[r2SCAN+rVV10] orthorhombic Bi2Se3 (space group Pnma): Bi s character of the valence band edge = 16 %
[r²SCAN] BiZrF7 (space group P21): Bi s character of the valence band edge = 27 %